Calculated properties

Q: What does r2SCAN give for Au₃LiAs₂ (space group Cm, No. 8) (no spin)?
A: The atomic volume is 23.1 Å3/atom.

Task: estimate the r2SCAN+D4 result for Cd(OH)Br (space group P63mc).
Answer: atomic volume 16.1 Å3/atom

Q: What does r2SCAN+rVV10 give for AgCsB₂Se₄ (space group Ima2, No. 46)?
A: The atomic volume is 28.6 Å3/atom.

Task: estimate the r2SCAN result for IrV₂N (space group P-6m2, No. 187).
Answer: atomic volume 11.2 Å3/atom